Simulation summary

A random O atom in amorphous InGaZnO4 (defect-free) was studied in r2SCAN with a full core hole (remark: such values missed their lab check; a learned potential made the glass), where its O K-edge absorption onset averaged over the 3 sites bonded to 2 In and 2 Zn (0.25 Mb threshold, 1 eV broadening, calibrated to the measured ZnO peak) equals 531.76 eV, its O K-edge absorption onset averaged over the 3 sites bonded to 3 In and 1 Ga (0.25 Mb threshold, 1 eV broadening, calibrated to the measured ZnO peak) equals 532.17 eV, its O K-edge absorption onset averaged over the 5 sites bonded to 3 In and 1 Zn (0.25 Mb threshold, 1 eV broadening, calibrated to the measured ZnO peak) equals 531.77 eV, its O K-edge absorption onset averaged over the 5 sites bonded to 1 In and 2 Ga (0.25 Mb threshold, 1 eV broadening, calibrated to the measured ZnO peak) equals 532.36 eV, its ⟨E_onset⟩ of the O K edge (mean of 3 sites coordinated to 1 In + 2 Ga + 1 Zn, σ_abs = 0.25 Mb, broadening 1 eV, aligned to exp. ZnO peak) equals 532.73 eV and its ⟨E_onset⟩ of the O K edge (mean of 11 sites coordinated to 1 In + 1 Ga + 1 Zn, σ_abs = 0.25 Mb, broadening 1 eV, aligned to exp. ZnO peak) equals 531.85 eV.